* Y3AcCs4Te8 (C2/m, #12): r2SCAN meta-GGA average nearest-neighbor distance around Ac (CN = 6) 3.309 Å, average nearest-neighbor distance around Y (CN = 6) 3.142 Å